half-Heusler IrNbSn
functional: r²SCAN
lattice vibrational free energy at 50 K: 31 meV atom⁻¹
lattice vibrational free energy at 100 K: 27 meV atom⁻¹
lattice vibrational free energy at 200 K: 9 meV atom⁻¹
lattice vibrational free energy at 298 K: -20 meV atom⁻¹
lattice vibrational free energy at 600 K: -151 meV atom⁻¹
lattice vibrational free energy at 1000 K: -386 meV atom⁻¹

orthorhombic BiFO₃Te (space group Pca2₁, orthorhombic)
functional: r²SCAN
frequency of the most intense IR-active phonon: 600 cm-1
IR intensity of the most intense mode: 532 km/mol
infrared intensity sum: 4778 km/mol
highest longitudinal-optic (LO) polar mode frequency: 767 cm-1

monoclinic LuNbO₄ (lutetium orthoniobate) (space group P2/c, monoclinic), n-type conduction
functional: r2SCAN + spin-orbit coupling
S (600 K, doping 1e+18 cm⁻³): -775 μV K⁻¹
S (600 K, doping 1e+19 cm⁻³): -576 μV K⁻¹
S (600 K, doping 1e+20 cm⁻³): -379 μV K⁻¹
S (600 K, doping 1e+21 cm⁻³): -190 μV K⁻¹

monoclinic Ba₂BiO₆Sb
functional: r²SCAN
frequency of the most intense IR-active phonon: 504 cm-1
IR intensity of the most intense mode: 1616 km/mol
infrared intensity sum: 10735 km/mol
highest longitudinal-optic (LO) polar mode frequency: 650 cm-1

monoclinic BiO₃Y (space group C2/c, monoclinic)
functional: r²SCAN
highest longitudinal-optic (LO) polar mode frequency: 614 cm-1

monoclinic GaTaO₄ (gallium orthotantalate) (space group C2/m, monoclinic), n-type conduction
functional: r2SCAN + spin-orbit coupling
S (600 K, doping 1e+18 cm⁻³): -745 μV K⁻¹
S (600 K, doping 1e+19 cm⁻³): -547 μV K⁻¹
S (600 K, doping 1e+20 cm⁻³): -349 μV K⁻¹
S (600 K, doping 1e+21 cm⁻³): -161 μV K⁻¹

tetragonal Hf₂Ni₄Sb₄Zr (space group I4̄2m, tetragonal), at 600 K
functional: r²SCAN
median phonon MFP for thermal transport: 43 nm
median vg (heat carriers): 2.6 km/s
median relaxation time τ of the heat carriers: 12 ps

AgMnO2 (space group C2/m), at 600 K
functional: r2SCAN+U
median group velocity vg of the heat carriers in the direction of maximum thermal conductivity: 3.4 km/s
median relaxation time of heat-carrying phonons along the highest-κ direction: 3.1 ps

monoclinic As₂Be (space group P2₁/c, monoclinic)
functional: r²SCAN
hull distance: 0.0 meV atom⁻¹
crystal binding energy relative to isolated atoms: 3.42 eV per atom
ρ: 4.56 g/cm3

SrCa2BN3 (space group P4/mmm), holes
functional: HSE06 + spin-orbit coupling
S (300 K, doping 1e+18 cm⁻³): 542 μV K⁻¹
S (300 K, doping 1e+19 cm⁻³): 346 μV K⁻¹
S (300 K, doping 1e+20 cm⁻³): 167 μV K⁻¹
S (300 K, doping 1e+21 cm⁻³): 40 μV K⁻¹

AgGaSeS (space group Cc)
functional: r²SCAN
maximum squared thickness-shear coupling factor: 4.3 %
maximum e31,f: 0.38 C m⁻²
energy-harvesting figure of merit FOM_max: 1.7 GPa

hexagonal SrNiO₃ (strontium nickelate) (space group P6₃mc, hexagonal), n-type conduction
functional: r2SCAN+U + spin-orbit coupling
S (900 K, doping 1e+18 cm⁻³): -844 μV K⁻¹
S (900 K, doping 1e+19 cm⁻³): -646 μV K⁻¹
S (900 K, doping 1e+20 cm⁻³): -448 μV K⁻¹
S (900 K, doping 1e+21 cm⁻³): -251 μV K⁻¹